DFT (PBE) gives trigonal Fe3Co2Ni (P-3m1, #164) a net spin moment of 2.1 μB/atom.
rev-vdW-DF2 gives hexagonal Mn2CoNiGe2 (P-6m2, #187) (-0.5% (0001) biaxial strain) a net spin moment of 0.9 μB/atom.
r2SCAN meta-GGA predicts that orthorhombic SrInNiO4 (Pnma, #62) has a net spin moment of 0.0 μB/atom.
r2SCAN meta-GGA gives orthorhombic CsCo2NbO6 (Pmn21, #31) a net spin moment of 0.0 μB/atom.
DFT (PBEsol) gives orthorhombic PdNiAg2 (Pmmm, #47) (under biaxial strain of +1.6% in the (010) plane, other dimensions fixed) a net spin moment of 0.1 μB/atom.
r2SCAN meta-GGA predicts that monoclinic Ba2CaV3O9 (C2/m, #12) has a net spin moment of 0.2 μB/atom.
r2SCAN meta-GGA predicts that tetragonal Cs2CoP2O7 (P-421m, #113) has a net spin moment of 0.0 μB/atom.
DFT (PBE) predicts that tetragonal TaWCo6 (P4/mmm, #123) (-3.6% [110] uniaxial strain, lateral dimensions fixed) (remark: doubtful) has a net spin moment of 0.1 μB/atom.
PBE+U gives orthorhombic Au2CoGaF7 (Imma, #74) a net spin moment of 0.3 μB/atom.
DFT (PBE) gives cubic Sn2RuTaO6 (Fm-3m, #225) a net spin moment of 0.1 μB/atom.
Measurements on MnRuAs (Fe2P type, P-62m) at ambient pressure find a saturation moment per atom of 1.3 μB. DFT-LDA gives hexagonal MnRuAs (P-62m, #189) (at p = 4.5 GPa) a net spin moment of 1.2 μB/atom.
r2SCAN meta-GGA gives Co3Ni (Pm-3m) a net spin moment of 1.5 μB/atom.
PBE+U predicts that cubic NaCr4Co3O12 (Im-3, #204) has a net spin moment of 0.2 μB/atom.
In the lab, MnCo2Ge (Fm-3m) shows a saturation moment per atom of 1.28 μB. DFT (PBE) predicts that Heusler MnCo2Ge has a net spin moment of 1.3 μB/atom.
DFT (PBE) predicts that hexagonal V2WMoO8 (P-6m2, #187) has a net spin moment of 0.1 μB/atom.
r2SCAN meta-GGA gives rhombohedral copper chromium disulfide (R3m, #160) (+2% (0001) biaxial strain) a net spin moment of 0.8 μB/atom.
WC+U gives rhombohedral NaY2FeO6 (R-3, #148) (uniaxial strain ∥ [0001]: +3%) a net spin moment of 0.3 μB/atom.
PW91 gives monoclinic PdNi2 (C2/c, #15) (+0.8% (010) biaxial strain) a net spin moment of 0.5 μB/atom.
revPBE predicts that orthorhombic FeCoB2 (Amm2, #38) has a net spin moment of 0.2 μB/atom.
PBE+D3(BJ) predicts that triclinic chromium dibromide (P-1, #2) (+0.5% (001) biaxial strain) has a net spin moment of 0.0 μB/atom.
vdW-DF-C09 gives orthorhombic LiFeNbO4 (Imma, #74) (+3% [100]/[010] shear strain) a net spin moment of 0.6 μB/atom.
rev-vdW-DF2 predicts that monoclinic CrPtS4 (P2/m, #10) (+1.5% [001] uniaxial strain, lateral dimensions fixed) has a net spin moment of 0.4 μB/atom.
DFT (PBE) gives MnAu3 (Cmmm) (remark: not the ground state) a net spin moment of 1.1 μB/atom.
LDA (VWN) predicts that Mn3Fe5 (Cmm2) (at 12 GPa) has a net spin moment of 1.4 μB/atom.
r2SCAN meta-GGA gives Ca3Ru2MnO9 (P1) a net spin moment of 0.7 μB/atom.
DFT (PBE) predicts that cubic ZnMn2Te4 (Fd-3m, #227) (+1.5% (111) biaxial strain) has a net spin moment of 1.1 μB/atom.
r2SCAN meta-GGA predicts that orthorhombic CrFePtNi (Pmm2, #25) (+1.5% (100) biaxial strain) has a net spin moment of 0.0 μB/atom.
DFT (PBE) predicts that monoclinic FeWSn2 (P21, #4) (under biaxial strain of +2.4% in the (010) plane, other dimensions fixed) has a net spin moment of 0.6 μB/atom.
DFT (PBEsol) predicts that hexagonal W2Mn3Si (P63/mmc, #194) (-3.6% [0001] uniaxial strain, lateral dimensions fixed) has a net spin moment of 0.6 μB/atom.
r2SCAN meta-GGA gives RhCu (P-6m2) a net spin moment of 0.3 μB/atom.
r2SCAN meta-GGA gives orthorhombic LiCuNiO2 (Pnma, #62) a net spin moment of 0.4 μB/atom.
DFT (PBE) gives orthorhombic TiVO4 (Cmmm, #65) (uniaxial strain ∥ [001]: -1%) a net spin moment of 0.2 μB/atom.